Calculated properties

Within mBEEF, a (100)-oriented surface of ScGeO in P4/nmm (7.4 Å film) (remark: doubtful: it includes the strain energy of another functional's geometry) is found to have a γ$_{surf}$ of 1.13 J/m².

Within GGA-PBEsol, a slab cut parallel to the (001) plane of HfAg (about 13 Å thick, with Ta for the outermost Hf) is found to have an average nearest-neighbor distance of 2.820 Å, a vertical distance between the top and bottom atoms of 10.82 Å and a separation between a replacement atom and the closest atom in the rest of the thin film of 2.782 Å.

Within MACE-MPA-0 (machine-learned potential), P on the Si site (site 2 of 8) in SnGe$_2$Si$_4$ in C2 (1 in 16) is found to have a substitution energy E$_{sub}$ of -0.06 eV.

Li on the Ni site in La$_3$NiAlS$_7$ in P6$_3$ (1 in 4) was studied in r²SCAN (remark: not the ground state), where its calculated widest band gap in the vicinity of the Fermi level equals 1.072 eV and its calculated energy gap between occupied and unoccupied states equals 0.000 eV.